Computed values

Calculations on the (010) surface of SrPt2InSb (P21/m) (4.5 Å film) with PET-OMat-S (machine-learned potential) yield a surface energy of 0.56 J/m2.

Calculations on O substituting for N in Ca3GaN (Pm-3m) (1 in 7) with DFT-PBEsol yield a substitution energy of -4.00 eV.

With DFT (LDA), we obtain for the (110) surface of ScHfP2 (I41/amd) (7.4 Å film) a work function of 4.01 eV.

Calculations on a (110) slab of intermetallic RhPtNiGa (F-43m) (4.2-Å-thick slab) with PBEsol+DMFT yield a largest lasting moment of a d shell in the paramagnet of 0.630 μB, a largest instantaneous moment of a d shell of 1.204 μB and a mass enhancement of the quasiparticles of 2.059.

Calculations on aluminum at the germanium position in copper titanium germanide CuTiGe (I4/mmm) (on 1 of 18 sublattice sites) with DFT-r2SCAN yield a density of states within about 0.4 eV of the Fermi level of 0.424 states/eV per atom.

With vdW-DF2, we obtain for a neutral iridium vacancy in intermetallic Ti3Ir2Pd (P4/mmm) (24-atom simulation cell, with respect to the elemental phases) (remark: doubtful: it includes the strain energy of another functional's geometry) a formation energy of 1.92 eV.

With DFT-r2SCAN, we obtain for the lanthanum iron palladium oxide La2FePdO6 (R-3) (remark: not the ground state) a density of states within about 0.4 eV of the Fermi level of 0.181 states/eV per atom, a spin polarisation near the Fermi level of -96.56 % and a largest spin moment on one atom of 3.721 μB.

Calculations on a neutral ruthenium-on-titanium antisite (site 3 of 3) in intermetallic Ti3Ta2NbRu6 (P4mm) (24-atom simulation cell, with respect to the elemental phases) with DFT-HSE06 (remark: doubtful: it includes the strain energy of another functional's geometry) yield a formation energy of 2.66 eV.

With optB86b-vdW+U, we obtain for a sheet of MoTlOI4 (C2) (3 layers) (remark: not the ground state) a net magnetic moment of 0.14 μB/atom.

Calculations on calcium at the lanthanum position in lanthanum silicide La4Si3 (I-43d) (with 6.25% calcium) with DFT-PBEsol (remark: doubtful) yield a density of states within about 0.4 eV of the Fermi level of 0.707 states/eV per atom.

With DFT-PBEsol, we obtain for gallium at the zinc position (next to 8 Y and 6 Zn) in intermetallic Y6RhZn5 (C2/m) (on 1 of 15 sublattice sites) a density of states within about 0.4 eV of the Fermi level of 0.680 states/eV per atom.

With DFT-PBEsol, we obtain for the (100) surface of PdZn3 (I4/mmm) (7.4 Å film) a density of states within about 0.2 eV of the Fermi level of 0.293 states/eV per atom.